amorphous indium gallium zinc oxide with an atomic ratio of In:Ga:Zn = 1:1:4, Ga atom (bonded to 4 O; 3.28 Å from the defect) at interstitial H (charge -1; as H on metal; nearest metals Ga at 1.5 Å, In at 2.3 Å, Zn at 2.5 Å, Zn at 2.5 Å and Zn at 3.1 Å); r2SCAN (remark: such values missed their lab check; a learned potential made the glass; usually not the lowest form at this charge; includes a lasting rearrangement of the glass); ⁷¹Ga quadrupole coupling constant (C_Q): 10.3 MHz; electric-field-gradient (EFG) asymmetry η: 0.10
amorphous In-Ga-Zn oxide (In:Ga:Zn = 1:1:2), Ga atom (bonded to 4 O; 3.84 Å from the defect) at an O vacancy holding one H (charge -1; as H on metal; the missing O was bonded to 1 Ga and 2 Zn; nearest metals Zn at 1.6 Å, Zn at 1.9 Å, Ga at 2.0 Å, Zn at 2.9 Å and Ga at 3.3 Å); LAK on r²SCAN geometries (remark: such values missed their lab check; a learned potential made the glass; it may ionize in a larger cell; metals trap two of the electrons, and in HSE06 such forms are almost never as stable as charge +1; the sign means little, as η is near 1); ⁷¹Ga quadrupole coupling constant (C_Q): 22.1 MHz
a-InGaO (In:Ga = 1:5), Ga atom (bonded to 4 O; 3.11 Å from the defect) at interstitial H (charge -1; as H on metal; nearest metals Ga at 1.7 Å, In at 2.0 Å, Ga at 3.1 Å, Ga at 3.2 Å and Ga at 3.2 Å); r2SCAN (remark: such values missed their lab check; a learned potential made the glass; usually not the lowest form at this charge; includes a lasting rearrangement of the glass); ⁷¹Ga quadrupole coupling constant (C_Q): 19.0 MHz; electric-field-gradient (EFG) asymmetry η: 0.58
amorphous In-Ga-Zn oxide (In:Ga:Zn = 2:1:3), Ga atom (bonded to 4 O; 3.95 Å from the defect) at an O vacancy holding two H (charge +2; as one H on metal and a hydroxyl; the missing O was bonded to 1 In and 3 Zn; nearest metals Zn at 1.7 Å, Zn at 2.2 Å, Zn at 2.2 Å, In at 2.5 Å and Zn at 3.0 Å); LAK on r²SCAN geometries (remark: such values missed their lab check; a learned potential made the glass); ⁷¹Ga quadrupole coupling constant (C_Q): 19.9 MHz
amorphous InGaZnO4 (cooled at 3 K/ps), Ga atom (bonded to 4 O; 2.83 Å from the defect) at interstitial H (charge -1; as H on metal; nearest metals In at 1.8 Å, Ga at 1.9 Å, Ga at 2.5 Å, Ga at 2.8 Å and In at 3.8 Å); r2SCAN (remark: such values missed their lab check; a learned potential made the glass; usually not the lowest form at this charge; includes a lasting rearrangement of the glass); ⁷¹Ga quadrupole coupling constant (C_Q): 15.7 MHz; electric-field-gradient (EFG) asymmetry η: 0.69
amorphous In-Ga-Zn oxide (In:Ga:Zn = 1:4:1), Ga atom (bonded to 4 O; 3.53 Å from the defect) at an O vacancy holding one H (charge -1; as H on metal; the missing O was bonded to 3 Ga; nearest metals Ga at 1.8 Å, Ga at 2.2 Å, Ga at 2.4 Å, Ga at 2.8 Å and Zn at 3.2 Å); r2SCAN (remark: such values missed their lab check; a learned potential made the glass; it may ionize in a larger cell; metals trap two of the electrons, and in HSE06 such forms are almost never as stable as charge +1); ⁷¹Ga quadrupole coupling constant (C_Q): 20.6 MHz; electric-field-gradient (EFG) asymmetry η: 0.70
a-GaZnO (Ga:Zn = 1:5), Ga atom (bonded to 4 O; 3.91 Å from the defect) at an O vacancy (charge 0; the missing O was bonded to 2 Ga and 1 Zn; nearest metals Ga at 1.4 Å, Ga at 1.6 Å, Zn at 1.7 Å, Zn at 3.3 Å and Zn at 3.4 Å); LAK on r²SCAN geometries (remark: such values missed their lab check; a learned potential made the glass); ⁷¹Ga quadrupole coupling constant (C_Q): -20.0 MHz
amorphous Ga-Zn oxide (Ga:Zn = 5:1), Ga atom (bonded to 5 O at 1.88 to 2.01 Å) (the higher in coupling of 2 such), defect-free, quenched sample 1; HSE06 on r²SCAN geometries (remark: such values missed their lab check; a learned potential made the glass); ⁷¹Ga quadrupole coupling constant (C_Q): 21.8 MHz
amorphous In-Ga-Zn oxide (In:Ga:Zn = 2:1:1), Ga atom (bonded to 4 O; 3.47 Å from the defect) at an O vacancy holding one H (charge +1; as H on metal; the missing O was bonded to 3 In and 1 Zn; nearest metals In at 1.9 Å, In at 2.2 Å, In at 2.3 Å, Ga at 3.5 Å and Zn at 3.5 Å); r2SCAN (remark: such values missed their lab check; a learned potential made the glass; includes a lasting rearrangement of the glass; the sign means little, as η is near 1); ⁷¹Ga quadrupole coupling constant (C_Q): -5.8 MHz; electric-field-gradient (EFG) asymmetry η: 0.97
amorphous indium gallium zinc oxide with an atomic ratio of In:Ga:Zn = 1:2:1, Ga atom (bonded to 4 O at 1.83 to 1.89 Å) (the lower in coupling of 2 such), defect-free, quenched sample 4; r2SCAN (remark: such values missed their lab check; a learned potential made the glass); ⁷¹Ga quadrupole coupling constant (C_Q): -16.0 MHz; electric-field-gradient (EFG) asymmetry η: 0.70
amorphous Ga2O3, Ga atom (bonded to 4 O at 1.82 to 1.89 Å) (the higher in coupling of 2 such), defect-free, quenched sample 3; HSE06 on r²SCAN geometries (remark: such values missed their lab check; a learned potential made the glass); ⁷¹Ga quadrupole coupling constant (C_Q): 25.0 MHz
amorphous indium gallium zinc oxide with an atomic ratio of In:Ga:Zn = 4:1:1, Ga atom (bonded to 4 O at 1.80 to 1.89 Å), defect-free, quenched sample 1; HSE06 on r²SCAN geometries (remark: such values missed their lab check; a learned potential made the glass); ⁷¹Ga quadrupole coupling constant (C_Q): 21.0 MHz
amorphous indium gallium zinc oxide with an atomic ratio of In:Ga:Zn = 4:2:3, Ga atom (bonded to 4 O; 3.02 Å from the defect) at an O vacancy holding one H (charge +1; as H on metal; the missing O was bonded to 3 In; nearest metals In at 2.0 Å, In at 2.2 Å, In at 2.2 Å, Ga at 3.0 Å and Zn at 3.1 Å); r2SCAN (remark: such values missed their lab check; a learned potential made the glass); ⁷¹Ga quadrupole coupling constant (C_Q): 12.9 MHz; electric-field-gradient (EFG) asymmetry η: 0.22
a-GaZnO (Ga:Zn = 1:2), Ga atom (with a share of the trapped electrons; neighbours O at 1.92, 1.92 and 1.97 Å; nearest metal Zn at 2.57 Å; 1.65 Å from the defect) at an O vacancy (charge 0; the missing O was bonded to 1 Ga and 3 Zn; nearest metals Zn at 1.5 Å, Ga at 1.7 Å, Zn at 2.0 Å, Zn at 3.1 Å and Zn at 3.2 Å); HSE06 on r²SCAN geometries (remark: such values missed their lab check; a learned potential made the glass); ⁷¹Ga quadrupole coupling constant (C_Q): -23.6 MHz; electric-field-gradient (EFG) asymmetry η: 0.25
a-InGaO (In:Ga = 1:1), Ga atom (bonded to 4 O at 1.81 to 1.89 Å), defect-free, quenched sample 3; r²SCAN with semicore states (remark: such values missed their lab check; a learned potential made the glass); ⁷¹Ga quadrupole coupling constant (C_Q): -23.6 MHz
a-InGaO (In:Ga = 1:2), Ga atom (bonded to 4 O; 3.58 Å from the defect) at an O vacancy (charge +2; the missing O was bonded to 2 In and 2 Ga; nearest metals In at 2.1 Å, Ga at 2.4 Å, Ga at 2.5 Å, In at 2.5 Å and Ga at 3.6 Å); HSE06 on r²SCAN geometries (remark: such values missed their lab check; a learned potential made the glass); ⁷¹Ga quadrupole coupling constant (C_Q): 15.9 MHz
amorphous indium gallium zinc oxide with an atomic ratio of In:Ga:Zn = 1:3:6, Ga atom (bonded to 4 O; 3.54 Å from the defect) at an O vacancy holding two H (charge 0; as two H on metals; the missing O was bonded to 1 Ga and 3 Zn; nearest metals Zn at 2.0 Å, Zn at 2.1 Å, Ga at 2.6 Å, Zn at 2.8 Å and Zn at 3.3 Å); LAK on r²SCAN geometries (remark: such values missed their lab check; a learned potential made the glass); ⁷¹Ga quadrupole coupling constant (C_Q): 15.7 MHz
amorphous indium gallium zinc oxide with an atomic ratio of In:Ga:Zn = 3:1:1, Ga atom (bonded to 4 O; 3.12 Å from the defect) at interstitial H (charge +1; as a hydroxyl; nearest metals In at 2.6 Å, In at 2.7 Å, In at 2.8 Å, Ga at 2.8 Å and In at 3.0 Å); r2SCAN (remark: such values missed their lab check; a learned potential made the glass); ⁷¹Ga quadrupole coupling constant (C_Q): 10.7 MHz; electric-field-gradient (EFG) asymmetry η: 0.32
amorphous indium gallium zinc oxide with an atomic ratio of In:Ga:Zn = 1:3:2, Ga atom (bonded to 5 O; to 4 O without the defect; 2.76 Å from the defect) at interstitial H (charge -1; as H on metal; nearest metals Ga at 1.6 Å, Ga at 2.4 Å, Zn at 2.4 Å, Ga at 2.8 Å and Zn at 2.9 Å); r2SCAN (remark: such values missed their lab check; a learned potential made the glass; usually not the lowest form at this charge; includes a lasting rearrangement of the glass); ⁷¹Ga quadrupole coupling constant (C_Q): 21.8 MHz; electric-field-gradient (EFG) asymmetry η: 0.01
amorphous Ga-Zn oxide (Ga:Zn = 2:1), Ga atom (bonded to 4 O; to 5 O without the defect; 2.99 Å from the defect) at an O vacancy holding two H (charge +2; as one H on metal and a hydroxyl; the missing O was bonded to 3 Ga; nearest metals Ga at 1.6 Å, Ga at 2.0 Å, Ga at 2.7 Å, Ga at 3.4 Å and Ga at 3.4 Å); HSE06 on r²SCAN geometries (remark: such values missed their lab check; a learned potential made the glass; includes a lasting rearrangement of the glass; the sign means little, as η is near 1); ⁷¹Ga quadrupole coupling constant (C_Q): -16.3 MHz
amorphous indium gallium zinc oxide with an atomic ratio of In:Ga:Zn = 3:2:1, Ga atom (bonded to 4 O at 1.85 to 1.90 Å), defect-free, quenched sample 2; LAK on r²SCAN geometries (remark: such values missed their lab check; a learned potential made the glass); ⁷¹Ga quadrupole coupling constant (C_Q): 10.7 MHz
a-InGaO (In:Ga = 3:1), Ga atom (bonded to 4 O; 3.51 Å from the defect) at an O vacancy (charge +2; the missing O was bonded to 3 In; nearest metals In at 2.3 Å, In at 2.5 Å, In at 2.6 Å, In at 2.6 Å and Ga at 3.5 Å); r2SCAN (remark: such values missed their lab check; a learned potential made the glass); ⁷¹Ga quadrupole coupling constant (C_Q): -17.6 MHz; electric-field-gradient (EFG) asymmetry η: 0.62
amorphous In-Ga-Zn oxide (In:Ga:Zn = 2:1:2), Ga atom (bonded to 5 O at 1.86 to 2.15 Å), defect-free, quenched sample 2; HSE06 on r²SCAN geometries (remark: such values missed their lab check; a learned potential made the glass); ⁷¹Ga quadrupole coupling constant (C_Q): 6.9 MHz
a-InGaO (In:Ga = 2:1), Ga atom (bonded to 5 O; 2.55 Å from the defect) at interstitial H (charge +1; as a hydroxyl; nearest metals Ga at 2.4 Å, In at 2.4 Å, Ga at 2.6 Å, Ga at 2.6 Å and In at 2.8 Å); LAK on r²SCAN geometries (remark: such values missed their lab check; a learned potential made the glass; includes a lasting rearrangement of the glass); ⁷¹Ga quadrupole coupling constant (C_Q): -24.5 MHz
amorphous indium gallium zinc oxide with an atomic ratio of In:Ga:Zn = 3:1:2, Ga atom (bonded to 4 O at 1.80 to 1.86 Å), defect-free, quenched sample 3; r²SCAN with semicore states (remark: such values missed their lab check; a learned potential made the glass); ⁷¹Ga quadrupole coupling constant (C_Q): -11.9 MHz
amorphous In-Ga-Zn oxide (In:Ga:Zn = 2:2:1), Ga atom (bonded to 4 O; 3.45 Å from the defect) at interstitial H (charge -1; as H on metal; nearest metals Zn at 1.6 Å, In at 2.0 Å, In at 3.3 Å, Ga at 3.4 Å and In at 3.6 Å); HSE06 on r²SCAN geometries (remark: such values missed their lab check; a learned potential made the glass; usually not the lowest form at this charge; includes a lasting rearrangement of the glass; the sign means little, as η is near 1); ⁷¹Ga quadrupole coupling constant (C_Q): -18.5 MHz
a-GaZnO (Ga:Zn = 1:1), Ga atom (neighbours O at 1.84, 1.86, 1.89 and 1.97 Å; nearest metal Zn at 3.02 Å; 2.04 Å from the defect) at an O vacancy (charge +2; the missing O was bonded to 2 Ga and 1 Zn; nearest metals Ga at 1.9 Å, Ga at 2.0 Å, Zn at 2.2 Å, Zn at 3.1 Å and Ga at 3.2 Å); r2SCAN (remark: such values missed their lab check; a learned potential made the glass); ⁷¹Ga quadrupole coupling constant (C_Q): 33.1 MHz; electric-field-gradient (EFG) asymmetry η: 0.30